compound  symmetry  system  theory  calculated smallest direct gap [eV]
trigonal Hf₂SnS₆  P-31m  atomically thin sheet, 3 layers  HSE06+D3  2.011
tetragonal antiperovskite Li₂HOCl  -  atomically thin sheet, 2 layers  HSE06+D3(BJ)  1.196